{"compound": "Ca8Ga2Si", "space_group": "C2/m, monoclinic", "method": "r2SCAN", "remark": "metallic, and in good metals electrons carry most of the heat", "bulk over shear modulus": 1.52, "longitudinal sound speed [km/s]": 4.64, "transverse sound speed [km/s]": 2.75, "mean sound speed [km/s]": 3.04, "Debye temperature [K]": 291, "minimum lattice thermal conductivity [W/(m K)]": 0.58}
{"compound": "Ba4Sb2O9", "space_group": "P63/m, hexagonal", "method": "r²SCAN with spin–orbit coupling", "valence spin splitting [meV]": 0.00, "valence spin splitting coefficient α [eV Å]": 0.00, "conduction spin splitting [meV]": 0.00, "conduction spin splitting coefficient α [eV Å]": 0.00}